DFT results

Compound & Case & Functional & Remark & Quadrupole coupling C_Q of ⁶⁷Zn [MHz] \\
\hline
am-InGaZnO₄ & Zn atom (bonded to 4 O; 3.67 Å from the defect) at an O vacancy (charge +2; the missing O was bonded to 1 Ga and 2 Zn; nearest metals Zn at 2.3 Å, Zn at 3.0 Å, Ga at 3.4 Å, Zn at 3.5 Å and Ga at 3.6 Å) & HSE06 on r2SCAN geometries & such values missed their lab check; a learned potential made the glass; includes a lasting rearrangement of the glass; the sign means little, as η is near 1 & 42.4 \\